* amorphous oxide with a metal composition of In:Ga:Zn = 4:2:3, Ga atom (bonded to 4 O; 3.57 Å from the defect) at interstitial H (charge -1; as a hydroxyl; nearest metals Zn at 2.4 Å, In at 2.7 Å, In at 2.8 Å, In at 2.8 Å and Ga at 3.4 Å): DFT (r2SCAN) (remark: such values missed their lab check; a learned potential made the glass; it may ionize in a larger cell; metals trap two of the electrons, and in HSE06 such forms are almost never as stable as charge +1; includes a lasting rearrangement of the glass) quadrupole coupling C_Q of ⁷¹Ga 10.4 MHz, field-gradient asymmetry η 0.41
* magnesium zinc selenide (MgZn3Se4) (space group #215), Ru dopant on a Mg site (Ru_Mg), ordered alloy, under the most favorable growth conditions for the defect, Δμ_Ru = 0 eV and Δμ_Mg = -2.16 eV relative to the elemental phases: r²SCAN with HSE06 band edges (remark: not checked against measurements) formation energy with Fermi level at valence band top (charge +2) 0.35 eV, formation energy with Fermi level at valence band top (charge +1) 1.11 eV, formation energy with Fermi level at valence band top (charge 0) 2.31 eV, formation energy with Fermi level at valence band top (charge -1) 4.31 eV, formation energy with Fermi level at valence band top (charge -2) 7.57 eV, formation energy with Fermi level in mid gap 2.31 eV
* diamond(111):H at one monolayer, one H bonded to each outermost C atom, etch step (*C)3CH + HF(g) → (*C)2CHF + *CH (HF breaking the C-C back bond), 0.88 nm² supercell: transition-state theory on HSE06-D3(BJ)//r²SCAN+rVV10 with a ωB97M-V cluster correction (remark: r2SCAN+rVV10 missed its lab check on barriers) log10 of the rate of crossing the barrier in s⁻¹ (from the gas at 1 Torr, per free site, 25 °C) -94.7, log10 of the rate of crossing the barrier in s⁻¹ (from the gas at 1 Torr, per free site, 250 °C) -52.9, log10 of the rate of crossing the barrier in s⁻¹ (from the gas at 1 Torr, per free site, 600 °C) -30.6, log10 of the rate constant of crossing the barrier in s⁻¹ (from the adsorbed state, 25 °C) -88.3
* bare a-Al2O3, surface Al atom (bonded to 4 O, and to Cl of the adsorbate; 1.0 Å below the adsorbate-free surface's top heavy atom) beside intact adsorbed TiCl4, adsorbed at an areal density of 0.90/nm²: PBEsol ΔSCF on r²SCAN+rVV10 geometries (remark: its lab check passed, but had no case like this; one small patch, and a learned potential made the glass; at best metastable, as a reacted form is lower) core-level Al 2p3/2 binding-energy shift (relative to the substrate's own line) 0.49 eV
* amorphous Ga-Zn oxide (Ga:Zn = 1:1), Zn atom (with a share of the trapped electrons; neighbours O at 2.02, 2.06 and 2.09 Å; nearest metal Ga at 2.52 Å; 1.53 Å from the defect) at an O vacancy (charge 0; the missing O was bonded to 2 Ga and 1 Zn; nearest metals Zn at 1.5 Å, Ga at 1.6 Å, Ga at 2.5 Å, Zn at 3.0 Å and Ga at 3.3 Å): DFT (r2SCAN) (remark: such values missed their lab check; a learned potential made the glass) quadrupole coupling C_Q of ⁶⁷Zn -15.4 MHz, field-gradient asymmetry η 0.45
* gallium arsenide (GaAs) (space group #216), Au_Ga at the Ga core of the vacancy-type Frank partial dislocation, b = 1/3⟨111⟩, ξ = ⟨110⟩, SF plane (111), best core geometry from the search, supercell length 16.0 Å per defect along the line: DFT (r2SCAN) (remark: not checked against measurements) transition level above the bulk valence band (0/-2, at the core) 0.76 eV, transition level above the bulk valence band (+1/0, in the bulk) 0.02 eV, transition level above the bulk valence band (0/-1, in the bulk) 0.27 eV, transition level above the bulk valence band (-1/-2, in the bulk) 0.57 eV
* the aqueous cleavage of the Si-N bond of Si(OSiH3)(NH2)2-NHSiH3 (a cluster model of silicon oxynitride) by HO2⁻ (keeping its O-O bond), 3 further explicit waters, etchant at 1 mol/L, associative path: ωB97M-V/SMD//B3LYP-D4 (remark: this method missed its lab check) electronic energy of the product complex relative to the separated reactants -63.3 kJ/mol
* monoclinic ZrO2 (space group #14), H–Nb defect pair (H_i–Nb_Zr), charge +1, spin 1/2, about C1 symmetry, nucleus: H with 1 O at 0.98 Å and 1 Nb at 2.34 Å, part of the defect, 2.34 Å from the atom with the most spin: r²SCAN on HSE06 geometries isotropic ¹H hyperfine coupling a 17.5 MHz, axial ¹H hyperfine coupling b (A∥ = a + 2b) 5.16 MHz, net spin on the atom (in its Voronoi cell) 0.017 electrons
* zinc and tungsten co-doped zinc blende AlN, 12.5 at.% Zn and 4.17 at.% W on the cation sublattice, zero pressure, one Al40Zn6W2N48 SQS: r²SCAN+rVV10 volume per cation site 21.47 Å³
* amorphous ternary oxide containing indium and gallium in a mole ratio of 2 to 1, O atom (bonded to 3 In; 1.54 Å from the defect) at an O vacancy (charge +2; the missing O was bonded to 3 In; nearest metals In at 1.8 Å, In at 2.1 Å, In at 2.5 Å, In at 3.3 Å and Ga at 3.3 Å): HSE06 on r²SCAN geometries (remark: such values missed their lab check; a learned potential made the glass; includes a lasting rearrangement of the glass) quadrupole coupling C_Q of ¹⁷O 5.39 MHz
* zinc-blende SiC, vacancy–B defect pair (V_C–B_C), 3C host, defect with charge +1 and Cs point-group symmetry: RPBE at r²SCAN's lattice mean distance from B to 3 Si neighbours (for the defect's B) 1.901 Å
* clean (-111) face of HfO2 in the monoclinic phase, Zr atom (in Cl3Zr; bonded to 3 Cl, and to 2 O of the surface) of the adsorbed product of the step ZrCl4 → ZrCl3* + Cl*, adsorbed at an areal density of 0.76/nm²: r²SCAN on r²SCAN+rVV10 geometries (remark: the product may have lower forms) Bader charge of Zr (ground state) 2.45 e, Bader charge of Zr (with the core hole, counting its charge) 2.41 e, adsorbate's gain of Bader electrons with the core hole (which overstates the charge transfer) 0.47
* CF2C(O)CC(CF3)O* → CF2C(O)CC(CF2)O* + F* on Al/Cu-terminated η2-CuAl(001) (axes b < c < a): r²SCAN+rVV10//rev-vdW-DF2 (remark: the same calculation in rev-vdW-DF2 missed its lab check) activation barrier from the adsorbed reactant 0.44 eV
* bare Ta(110), reaction GeH4 → GeH3* + H* (dissociative adsorption), 1.23 nm² cell: RPBE//r²SCAN+rVV10 (remark: not checked against measurements; other bonds change too) reaction energy (from the separated reactants to the product) -3.47 eV
* Ni-Al compound Ni2Al3 (space group #164), Sc diffusion by exchange with a vacancy, replacing aluminum, with an aluminum-site vacancy as its partner: DFT (r2SCAN) (remark: this method missed its lab check; an upper bound) activation energy of diffusion at a fixed vacancy concentration 0.68 eV
* interstitial chlorine just below the tungsten (110) surface, 1.8 Cl/nm², most stable site at a depth of 2.15–4.3 Å: rev-vdW-DF2 (remark: metastable, as a structure with a displaced host atom lies over 1 eV lower) vibrational frequency of Cl in the fixed host (lowest of three modes) 271 cm⁻¹, vibrational frequency of Cl in the fixed host (middle of three modes) 460 cm⁻¹, vibrational frequency of Cl in the fixed host (highest of three modes) 507 cm⁻¹
* CO adsorbed on the mixed aluminum/cobalt-terminated (110) face of CoAl already covered with 5.5 AlCl species per square nanometer, 0.91 nm² surface supercell: optB88-vdW//rev-vdW-DF2 (remark: the same calculation in rev-vdW-DF2 missed its lab check on clean surfaces) adsorption energy (negative if bound) -2.21 eV, change in adsorption energy from the clean surface (positive if weaker) 0.02 eV
* clean GaSb(110) surface, reaction GeH4(g) → GeH3* + H* (dissociative adsorption; GeH3 goes to the Ga atom and H to the Sb atom) at two bonded surface atoms (bare Ga and bare Sb), surface cell area 1.58 nm²: ωB97M-V//r²SCAN+rVV10 (remark: r2SCAN+rVV10 missed its lab check on barriers) activation barrier (from the adsorbed state) 1.31 eV, transition-state energy (relative to the separated reactants) 0.93 eV, reverse barrier 1.02 eV, overall barrier (largest rise from any state to a later one) 1.31 eV
* tungsten nitride (WN) (space group #221), diffusion of interstitial Bi: PBEsol on r²SCAN geometries (remark: not checked against measurements) energy of the true interstitial above the lowest form, where it takes a host atom's site 2.22 eV
* bare Ni(111), ordered monolayer of the thiol C12H23F3S (R-SH → RS* + ½ H2, R = 12,12,12-trifluorododecyl), 4.81 molecules per nm², 1 per cell: optB88-vdW on rev-vdW-DF2 geometries (remark: this kind of calculation missed its lab check; such changes were mostly too negative; noisy by about 0.05 eV) change in work function on coating -0.16 eV
* Ru2Al3 (space group I4/mmm), Ga migration by the vacancy mechanism, on Al's site, paired with a vacancy of Al: PBEsol on r²SCAN geometries (remark: not checked against measurements) solute-vacancy binding energy (positive if they attract) 0.05 eV
* amorphous oxide with a metal composition of In:Ga:Zn = 10:1:1, O atom (neighbours In at 2.08 Å (which has 5 O), In at 2.22 Å (5 O), In at 2.25 Å (5 O), In at 2.36 Å (6 O)), pristine, quenched model 5, 1 eV broadening, energies calibrated against the measured ZnO peak: LAK with a full core hole on r²SCAN geometries (remark: such values missed their lab check; a learned potential made the glass) onset of the O K-edge absorption (where the cross-section reaches 0.25 Mb) 531.28 eV, centroid of the O K-edge absorption (over 528 to 548 eV) 538.04 eV, peak energy of the O K-edge absorption (1st of 3 peaks) 533.2 eV, peak energy of the O K-edge absorption (2nd of 3 peaks) 536.8 eV, peak energy of the O K-edge absorption (3rd of 3 peaks) 540.2 eV
* Nd-doped polar orthorhombic ZrO2 (Pca2₁) with Nd on 6.25% of cation sites and charge-compensating vacancies on 1.56% of O sites, (001) epitaxial film, biaxial strain of -2%, alloy modelled by one Zr30Nd2O63 SQS, spatially uniform switching via a tetragonal structure: r²SCAN+rVV10 (remark: 4f levels left out) volume per cation site (at the transition state) 33.55 Å³, computed band gap (at the transition state) 3.88 eV
* amorphous Na2Si2O5, one Ar atom, at one cell's lowest site, centred 2.63 Å from the nearest atom of the undisturbed glass, closest contact Ar to Na 2.80 Å, at rest: r²SCAN+rVV10 (remark: a learned potential made the glass) Bader charge of Ar -0.02 e, largest displacement of an atom of the glass 0.26 Å, strain energy of the glass 0.09 eV